Calculated properties

Calculations on Os-doped 2H-MoS2 (P63/mmc) with 4.17% of Mo sites substituted (7.7×10²⁰ cm⁻³) (bulk layered crystal, periodic neutral dopants, undoped r2SCAN+rVV10 lattice, site symmetry mm2, no SOC) with LAK on r²SCAN+rVV10 geometries (remark: not checked against measurements; other states lie between the host-like edges) yield a computed HOMO–LUMO gap of the doped supercell over the sampled k-points of 0.510 eV.

With HSE06 on r²SCAN+rVV10 geometries, we obtain for 2H-MoS2 (P63/mmc) with Ti on 12.5% of the Mo sites (2.3×10²¹ cm⁻³) (bulk layered crystal, periodic array of neutral dopants, at the undoped r2SCAN+rVV10 lattice, no spin-orbit coupling) (remark: not checked against measurements; its carriers are neither clearly free nor bound) a computed HOMO–LUMO gap of the doped supercell over the sampled k-points of 0.175 eV.